DFT results

an unsupported 6-cation-layer (100) slab cleaved from ferroelectric o-Hf0.5Zr0.5O2 (Pca21) (polar axis c, Hf and Zr in alternate planes, with 2 HCl taken up on each face per 26 Å² cell) was studied in r²SCAN+rVV10 (remark: not checked against measurements; sensitive to the arrangement of H; the k-mesh can miss a band edge), where its ionisation energy of the positively polarised face equals 7.73 eV, its ionization energy of the negative polar surface equals 7.97 eV, its P+ surface electron affinity equals 4.20 eV, its electron affinity E_vac − EC on the side with negative bound polarization charge equals 4.44 eV and its computed VBM–CBM gap (counting any surface states) equals 3.53 eV.

Within one-shot HSE06 on r²SCAN+rVV10 orbitals and geometries, a free-standing (111) film of 6 cation layers cut from monoclinic (P21/c) ZrO2 (bare) (remark: this method missed its lab check; the k-mesh can miss a band edge) is found to have an ionization energy (IE) from the bulk VBM to the mean vacuum level of the two faces of 7.96 eV.

an unsupported 6-cation-layer (010) slab cleaved from ferroelectric o-HfO2 (Pca21) (polar axis c, with 2 HCl taken up on each face per 26 Å² cell) was studied in r²SCAN+rVV10 (remark: the same calculation in HSE06 missed its lab check; sensitive to the arrangement of H; the k-mesh can miss a band edge), where its ionization energy (IE) from the bulk VBM to the mean vacuum level of the two faces equals 8.76 eV.